Simulation summary

fully strained (unrelaxed in-plane) epitaxial Cu layer on Os(0001), 2-ML overlayer by r2SCAN+rVV10 => work function 4.40 eV, shortest distance between the first layer and substrate Os atoms 2.64 Å, Bader charge per atom in the first layer 0.09 e, abs(m_s) per atom in the topmost layer, Hirshfeld partitioning 0.00 Bohr magnetons, top-layer d-band centroid relative to the Fermi energy -2.37 eV
Al(CH2CHCH2)Cl2 adsorbate on the Al/Rh-terminated RhAl(110) facet by optB88-vdW//rev-vdW-DF2 (remark: the same calculation in rev-vdW-DF2 missed its lab check on binding energies) => harmonic free energy of adsorption at 10 Pa and 200 °C -0.99 eV, harmonic free energy of adsorption at 10 Pa and 300 °C -0.69 eV, harmonic free energy of adsorption at 10 Pa and 400 °C -0.39 eV
vacuum-separated ZrO2 (110) slab containing 6 cation planes and constructed from the tetragonal structure (space group P42/nmc), 3.6 × 3.6 × 5.2 Å cell setting, 2×1 lateral supercell, adsorbate-free, no symmetry breaking allowed by r2SCAN+rVV10 (remark: not checked against measurements; keeps its phase only while its symmetry is held) => out-of-plane distance between metal-ion layers 1 and 2, numbered from each free surface and averaged over the two 2.463 Å, out-of-plane distance between metal-ion layers 2 and 3, numbered from each free surface and averaged over the two 2.598 Å, out-of-plane distance between metal-ion layers 3 and 4, numbered from each free surface and averaged over the two 2.538 Å
a free-standing (100) film of 3 cation layers cut from body-centred tetragonal (P42/mnm) ZnO, indexed on a 5.5 × 5.5 × 3.3 Å cell, bare by HSE06 on r2SCAN+rVV10 geometries (remark: not checked against measurements; the k-mesh can miss a band edge) => mean IE of the two faces 6.54 eV, depth of the conduction band minimum below the vacuum level, averaged over both faces 3.73 eV, computed E_g (counting any surface states) 2.81 eV
HBr on the pristine bixbyite Y2O3 (111) surface, non-dissociative adsorption, θ = 0.52 nm⁻² by HSE06-D3//r2SCAN+rVV10 (remark: not checked against measurements; at best metastable, as a reacted form is lower in r2SCAN+rVV10) => E_ads (negative for stable adsorption) -0.55 eV
an adlayer of chd on Ir(211), 1.09 nm² cell, chd: 1,3-cyclohexadiene by rev-vdW-DF2 (remark: not checked against measurements) => coverage-averaged adsorption energy at 0.9/nm², per adsorbate, negative when stable -3.42 eV, coverage-averaged adsorption energy at 1.8/nm², per adsorbate, negative when stable -3.34 eV, coverage-averaged adsorption energy at 2.7/nm², per adsorbate, negative when stable -2.82 eV
otherwise hydrogen-saturated 2×1 silicon (001) surface, band of the Si-H stretch of SiH bonded to Cl and two Si (one mode per cell) at the reacting site before the step Cl* + H* → HCl(g) (with one atom from each of two neighbouring top atoms that aren't dimerised (SiH-Cl and GeH-H); each site atom also has an outer H), supercell cross-section 2.4 nm² by rev-vdW-DF2 (remark: not checked against measurements) => IR intensity per cell with the field normal to the surface 0.0 km/mol
α-quartz SiO2 in P3221, Si vacancy (V_{Si}), N↑ − N↓ equivalent to 1 μB at q = -1 and 0 μB at q = -2, higher-lying local minimum at q = -2 by DD-r2SCAN (remark: one charge is never the lowest (negative U)) => (−/2−) charge transition level above the VBM 6.32 eV, (−/2−) charge transition level below the CBM 4.26 eV